Simulation summary

LiPF6 in R-3 / r²SCAN / volume per atom: 10.7 Å3/atom